Calculated properties

Formula & Functional & Remark & Result \\
\hline
cubic CdS (110) on top of trigonal SrMg$_2$As$_2$ (10-11) & r²SCAN+rVV10 & - & work of separation W$_{sep}$ 0.65 J/m2; shortest distance across the interface 2.39 Å; interfacial dipole energy 1.53 eV \\
I-42d CuAlTe2(103) on I-42d AgGaSe2(103) & r²SCAN+rVV10 with HSE06 band edges & not checked against measurements & VBO (film relative to the substrate) 0.54 eV; CBO (film relative to the substrate) 1.27 eV \\
tetragonal SnO$_2$ (110)/hexagonal Sr$_3$GaN$_3$ (10-11) & r²SCAN+rVV10 with HSE06 band edges & - & VBO (film relative to the substrate) -2.58 eV; CBO (film relative to the substrate) -1.15 eV \\
a-Ti$_{0.8}$Ba$_{0.2}$O$_{1.8}$/GaN interface & dielectric-dependent PBE0 & a learned potential made the glass & computed electronic band gap of the insulating layer 5.034 eV \\
cubic Ta (111) on top of trigonal Ge$_2$As$_2$Te$_5$ (0001) & r²SCAN+rVV10 & this method failed a lab check: work of separation & work of separation W$_{sep}$ 3.10 J/m2 \\
cubic MgAg (110) on top of tetragonal GdVO$_4$ (100) & r²SCAN+rVV10 & this method failed a lab check: work of separation & work of separation W$_{sep}$ 0.80 J/m2 \\
tetragonal Ni$_2$B (110) on top of orthorhombic NiGe (001) & r²SCAN+rVV10 & - & work of separation W$_{sep}$ 3.62 J/m2; shortest distance across the interface 2.27 Å; work function of the film minus that of the substrate 0.18 eV \\
cubic PbSe (110) on top of orthorhombic La$_2$TiO$_5$ (001) & r²SCAN+rVV10 & - & work of separation W$_{sep}$ 0.72 J/m2; shortest distance across the interface 2.23 Å; interfacial dipole energy 0.96 eV \\